The As_Si–Sc_Si center in 4H-carborundum (space group P63mc) (at the h site of Si and the k site of Si, spin moment 1 μB in charge state +1 and 0 μB in charge state 0) was studied in r2SCAN meta-GGA (remark: one charge would lose its carrier to a band; this method missed its lab check), where its donor level (1+/0) above E_v equals -0.04 eV and its donor level (1+/0) below E_c equals 2.65 eV.
Br on O's site in MgAl2O4 spinel (space group Fd-3m) was studied in r²SCAN with HSE06 band edges (remark: the carriers may be the host's own; a charge may not be stable; the host's gap may be too narrow; this method missed its lab check), where its double donor level (2+/1+) above E_v equals 0.54 eV and its double donor level (2+/1+) below E_c equals 6.64 eV.
The F_O–W_In center in indium gallium zinc oxide (InGaZnO4) (space group P2/m) (cation-ordered cell, In site with 6 O neighbours (mean In–O 2.19 Å), O site with 1 Ga + 3 In neighbours (mean 2.15 Å), total moment 1 μB at q = +3 and 2 μB at q = +2) was studied in HISS (remark: the pair isn't bound at some charges; this method missed its lab check), where its triple donor level (3+/2+) above E_v equals 2.85 eV and its triple donor level (3+/2+) below E_c equals 1.20 eV.
K on Hf's site in HfZrO4 (space group P21) (an ordered alloy) was studied in r²SCAN with HSE06 band edges + a polaron self-interaction correction (remark: a charge may not be stable; the host's gap may be too narrow; the carriers probably lie mostly on the host's atoms), where its triple acceptor level (2-/3-) above E_v equals 1.69 eV and its triple acceptor level (2-/3-) below E_c equals 4.02 eV.
Be on Ga's site next to Li on Ga's site in β-Ga2O3 (space group C2/m) (in its lowest form at each charge) was studied in DD-r²SCAN (remark: its two charges lie on unlike sites or axes; not checked against measurements), where its acceptor level (0/1-) above E_v equals 1.98 eV, its dε(0/-1)/dP, referenced to the VBM equals 7 meV/GPa and its rate of change with pressure of E_C − E_T for the (0/-1) level equals 38 meV/GPa.
The Li_Ga–Sc_Ga center in α-gallium(III) nitride (spin magnetic moments of 1 and 0 μB in charge states -1 and -2, respectively) was studied in HSE06 hybrid DFT, where its double acceptor level (1-/2-) above E_v equals 1.13 eV and its double acceptor level (1-/2-) below E_c equals 2.08 eV.
Within DD-r²SCAN, O_C in carbon (C) (space group Fd-3m) (spin magnetic moments of 0 and 1 μB in charge states +2 and +1, respectively) is found to have a double donor level (2+/1+) above E_v of 0.35 eV and a double donor level (2+/1+) below E_c of 5.23 eV.
Within HSE06 hybrid DFT, Pd_In in ordered In0.125Al0.875N (space group Cm) (atomically ordered alloy) (remark: less sure for a partly filled d or f shell; the host's gap may be too narrow) is found to have a donor level (1+/0) above E_v of 1.05 eV, a donor level (1+/0) below E_c of 3.49 eV, an acceptor level (0/1-) above E_v of 2.54 eV, an acceptor level (0/1-) below E_c of 2.00 eV, a double acceptor level (1-/2-) above E_v of 3.44 eV and a double acceptor level (1-/2-) below E_c of 1.10 eV.
Interstitial Au in rhombohedral BaTiO3 (space group R3m) was studied in DD-RSH-CAM (remark: a lower state may be missing; spin-orbit coupling matters here, and is left out; less sure for a partly filled d or f shell; the carriers may be the host's own; a charge may not be stable; this method missed its lab check), where its transition level (4+/3+) above E_v equals 1.19 eV and its transition level (4+/3+) below E_c equals 4.01 eV.
Within DD-r²SCAN, the N_O–F_i center in low quartz (silicon dioxide) (spin magnetic moments of 1 and 0 μB in charge states +1 and 0, respectively) is found to have a donor level (1+/0) above E_v of 3.41 eV and a donor level (1+/0) below E_c of 7.17 eV.
The Ba_Hf–Ta_Hf center in monoclinic hafnium dioxide (space group P21/c) (spin magnetic moments of 1 and 2 μB in charge states -2 and -3, respectively) was studied in HISS (remark: the spin is unsure; the pair isn't bound at some charges; this method missed its lab check), where its triple acceptor level (2-/3-) above E_v equals 6.35 eV and its triple acceptor level (2-/3-) below E_c equals 0.23 eV.
a single Mn atom adsorbed on a suspended 2H-WS2 monolayer was studied in rev-vdW-DF2 (remark: its spin or shape changed in this method; such values missed their lab check), where its donor level (1+/0) above E_v equals 1.01 eV, its donor level (1+/0) below E_c equals 0.85 eV and its position of the +1/0 defect transition level relative to E_vac equals -4.92 eV.
Mg_Ge in alpha-quartz germanium oxide (space group P3121) (spin magnetic moments of 0 and 1 μB in charge states 0 and -1, respectively, metastable in charge state 0) was studied in HSE06 hybrid DFT (remark: it has rearranged away from the named sites), where its acceptor level (0/1-) above E_v equals 2.04 eV and its acceptor level (0/1-) below E_c equals 3.54 eV.
Within DD-r²SCAN, Os_Sn in cassiterite (stannic oxide) (minimum-energy configuration at every charge state) (remark: not checked against measurements) is found to have a donor level (1+/0) above E_v of 2.75 eV, a dε(+1/0)/dP, referenced to the VBM of 7 meV/GPa and a rate of change with pressure of E_C − E_T for the (+1/0) level of 47 meV/GPa.
Pd_Mg in magnesia (MgO) (space group Fm-3m) (spin magnetic moments of 1 and 0 μB in charge states -1 and -2, respectively) was studied in r2SCAN meta-GGA (remark: this method missed its lab check), where its double acceptor level (1-/2-) above E_v equals 5.07 eV and its double acceptor level (1-/2-) below E_c equals 0.63 eV.
Within r²SCAN with HSE06 band edges, Fe_Ta in Aurivillius-phase SBT (space group Cmc21) (remark: less sure for a partly filled d or f shell; the host's gap is unsure; this method missed its lab check) is found to have a triple acceptor level (2-/3-) above E_v of 3.43 eV and a triple acceptor level (2-/3-) below E_c of 0.34 eV.
Be_Zr in zircon (ZrSiO4) was studied in DD-RSH-CAM (remark: a charge may not be stable), where its acceptor level (0/1-) above E_v equals 2.46 eV, its acceptor level (0/1-) below E_c equals 5.54 eV, its double acceptor level (1-/2-) above E_v equals 2.61 eV and its double acceptor level (1-/2-) below E_c equals 5.39 eV.
The S_Ge–F_i center in diamond-cubic germanium (spin magnetic moments of 1 and 0 μB in charge states 0 and -1, respectively) was studied in HISS (remark: one charge is never the lowest (negative U); it has rearranged away from the named sites; this method missed its lab check), where its acceptor level (0/1-) above E_v equals 0.86 eV and its acceptor level (0/1-) below E_c equals 0.20 eV.
The N_O–Ti_Zr center in m-zirconium oxide (minimum-energy configuration at every charge state) was studied in HSE06 hybrid DFT (remark: not checked against measurements), where its triple donor level (3+/2+) above E_v equals 1.97 eV, its dε(+3/+2)/dP, referenced to the VBM equals -19 meV/GPa and its rate of change with pressure of E_C − E_T for the (+3/+2) level equals 15 meV/GPa.
Within DD-r²SCAN, C on Al's site in wurtzite AlN (space group P63mc) (net spin 0 μB at charge -1 and 1 μB at charge -2, in a metastable form at charge -1) (remark: it has rearranged away from the named sites; one charge is never the lowest (negative U)) is found to have a double acceptor level (1-/2-) above E_v of 5.37 eV and a double acceptor level (1-/2-) below E_c of 1.28 eV.
The Na_Zn–V_O center in wurtzite zinc(II) oxide (spin magnetic moments of 1 and 0 μB in charge states 0 and -1, respectively) was studied in HISS (remark: one charge is never the lowest (negative U); this method missed its lab check), where its acceptor level (0/1-) above E_v equals 2.65 eV and its acceptor level (0/1-) below E_c equals 0.82 eV.
Within G₀W₀@r²SCAN + r²SCAN+rVV10 relaxation energies, Pt_Sb in BiSbTe3 (space group P2/m) (atomically ordered alloy) (remark: an unsure finite-size correction; spin-orbit coupling matters here, and is left out; less sure for a partly filled d or f shell; not converged with the cell's size; not checked against measurements) is found to have a transition level (1+/1-) above E_v of 0.31 eV.
Within DD-r²SCAN, C on Al's site next to a vacancy of O in α-Al2O3 (space group R-3c) (net spin 1 μB at charge 0 and 2 μB at charge -1) (remark: it has rearranged away from the named sites; one charge is never the lowest (negative U); the same atoms are lower as another defect) is found to have an acceptor level (0/1-) above E_v of 5.30 eV and an acceptor level (0/1-) below E_c of 4.85 eV.
Within r²SCAN with HSE06 band edges, F_i in ordered Ga0.875Al0.125As (space group F-43m) (atomically ordered alloy) (remark: a lower state may be missing; spin-orbit coupling matters here, and is left out; a charge may not be stable) is found to have a transition level (1+/1-) above E_v of 0.09 eV and a transition level (1+/1-) below E_c of 1.40 eV.